DFT results

Calculations on the O-doped Σ7 (321)[-111] symmetric tilt grain boundary of bcc W (number of solute atoms per unit GB area = 1.06 nm⁻²) with RPBE (remark: the same calculation in r2SCAN missed its lab check) yield a segregation energy from its most stable site in bulk W (negative if bound) (most stable site) of -2.84 eV.